Calculated properties

- sigma-5 (310)[001] symmetric tilt grain boundary in fcc Al with O impurity, most stable site, one solute atom per 1.01 nm²: DFT-r2SCAN minimum O-Al distance from the solute 1.86 Å, V_Vor(O solute) 10.8 Å3
- O at the coincidence interface of Ir(111) with Al-terminated α-Al2O3(0001), most stable site, one solute atom per 0.77 nm², matched at 3:1 surface cells, rotated by 30°, Al2O3 strained by -1.1% and -1.1%: DFT-r2SCAN (remark: an idealized interface, with no sites tried inside the Al2O3) minimum O-Al distance from the solute 1.94 Å, minimum O-Ir distance from the solute 1.98 Å, distance from the O solute to the nearest O atom 2.47 Å, QTAIM charge of the O solute -1.06 e, V_Vor(O solute) 10.2 Å3